Calculated properties

crystal & symmetry & system & functional & remark & result \\
\hline
Co at the Σ3 (111)[1-10] symmetric tilt grain boundary (coherent twin) in fcc Rh & - & substituting for Rh, 3.2 solute atoms per nm² & LDA + Landauer transport & the same calculation in r2SCAN missed its lab check on pure metals' clean boundaries; what a magnetic solute adds depends strongly on the functional; may not be converged & specific resistance of the spin-up channel 0.366 fΩ m²; spin-down channel area-specific resistance 0.251 fΩ m² \\
intermediate in the aqueous oxidation of the Si-H bond of Si(SiH3)2(OH)-H (a cluster model of silicon) by H2O2 & - & 3 further explicit waters, etchant at 1 mol/L, multistep oxidation; at this point: adduct & ωB97M-V/SMD//B3LYP-D4 & - & Wiberg bond order (WBO) of the silicon–hydrogen bond to the leaving group 0.76; IAO charge on the central Si atom 0.75 e; partial charge on the leaving hydrogen from intrinsic atomic orbital analysis -0.27 e \\
hexagonal La2O3 & - & Hf_La-N_O, charge -2, at a 4-fold site of O, C1 but nearly Cs symmetry, local vibrational mode: the 2nd highest of 2, mainly a stretch of Hf-N & r2SCAN meta-GGA & may lie within the host's longitudinal optical band & mode kinetic energy fraction on the larger contributor of 2 nearby O atoms 0.27; KE(defect N)/KE(mode) 0.17; fractional contribution of a nearby oxygen atom to the kinetic energy of the mode (lesser of 2 such contributions) 0.17; fractional contribution to the kinetic energy of the mode from one oxygen atom located 2.84 Å from the defect nitrogen 0.12; mode KE fraction on one Hf (2.02 Å from defect N) 0.04 \\
α-cristobalite SiO2(101) with 4.9 single silanols per nm² & - & reaction O-H* + Si2Cl6 + NH3 → O-Si(SiCl3)Cl2* + NH3·HCl (first ligand exchange; SiCl3 = trichlorosilyl), 1.63 nm² cell & r2SCAN+rVV10 & the saddle covers only part of the step & Hirshfeld charge Q_Hirsh (reacting N, TS) -0.18 e \\
wurtzite AlN & - & Si_Al-Zn_Al, charge +1, spin 1/2, about C1 symmetry, nucleus: Si with 4 N at 1.74 to 1.79 Å, part of the defect, 3.76 Å from the atom with the most spin & DD-PBE0 on HSE06 geometries & the isotropic part lacks core polarization & isotropic HFCC of ²⁹Si 1.42 MHz; ²⁹Si anisotropic HFCC A_aniso (A∥ = A_iso + 2A_aniso) -0.23 MHz \\
the reaction SiH3CH3* → SiH2CH3* + H* on Ni/Si-terminated NiSi(111) precovered with 1.9 dmap per nm² & - & 1.54 nm² cell, dmap: 1-dimethylamino-2-propoxide & r2SCAN+rVV10//rev-vdW-DF2 & the same calculation in rev-vdW-DF2 missed its lab check on clean surfaces' barriers; the layer has a lower arrangement that the search missed; the saddle has no imaginary mode on a rigid slab; the barrier may be too low, as DFT didn't follow the whole path; the clean surface's cell may differ in width; the top lies below the separated reactants or products & ΔΔE_TS (covered − clean, each vs. gas phase) -0.11 eV \\
zincblende AlAs & F-43m & C_As-Te_As, charge 0, Cs symmetry, local vibrational mode: the highest of 13 found about its light atoms, mainly a stretch of Al-C & HSE06 at r2SCAN's lattice & further local modes may be missing & harmonic frequency calculated in the 64-atom host supercell with one k-point 645 1/cm \\
pyridine adsorbed on GaN(0001), with three Cl for every four top Ga atoms & - & coverage 0.95 per nm², intact & HSE06-D3//r2SCAN+rVV10 & not checked against measurements; the slab has an unscreened polarization field & adsorption energy (negative if bound) -0.46 eV \\
PtAl2 & Fm-3m & Ar trapped at a vacancy of Pt & r2SCAN+rVV10 on rescaled r2SCAN geometries & not checked against measurements; the lowest interstitial has a host atom off its site, which may take a high barrier to reach; in the undisturbed crystal it would dissolve less, bind to vacancies much more strongly and perhaps move faster & log₁₀ cv for 50% Ar trapping at 100 °C (cv in vacancies per host atom) -27.6; log₁₀ cv for 50% Ar trapping at 400 °C (cv in vacancies per host atom) -15.2; log₁₀ cv for 50% Ar trapping at 800 °C (cv in vacancies per host atom) -9.5 \\
porous organosilicate glass (SiCOH) with two methyl groups to three Si (modelled as Si27C18O45H54) & - & reaction Si-O + CH3OH → Si-OCH3 + H-O of one molecule with one Si-O bond, at one 1.63 Å bond picked for a low product, with the attacked Si bonded to 3 O and 1 C, and the leaving O to 2 Si at an angle of 138° to the bond, in the product & r2SCAN+rVV10 & the glass is a bond-switching model & r(Si_attacked–O_leaving) 3.70 Å; distance between the attacked Si and the O of the molecule 1.65 Å; distance between the O of the molecule and the transferred H 1.73 Å; distance d(O–H) between the leaving and transferred atoms 0.98 Å \\
beta-PbF2 (111) & - & reaction Pb(NMe2)* + F* + Ga(NMe2)3(g) → Pb(NMe2)2* + GaF(NMe2)2(g) at a top Pb atom (originally bonded to 7 F), 1.35 nm² cell & r2SCAN+rVV10 & not checked against measurements; may include a rearrangement of the surface & ΔE of ligand uptake 0.50 eV \\
aqueous conversion of [Ba(HO2)(H2O)8]⁺ (capped square antiprismatic, singlet, ligand bound by 1 OH, protonated at coordinated O) to [Ba(H2O2)(OH)(H2O)7]⁺ (capped square antiprismatic, singlet, ligand bound by 1 OH, protonated at O and coordinated O) & - & balanced by liquid water; ligand, in any protonation state: peroxide & ωB97M-V/SMD//B3LYP-D4 with no outer waters & not checked against measurements & standard Gibbs free energy change at 25 °C 2.5 kJ/mol \\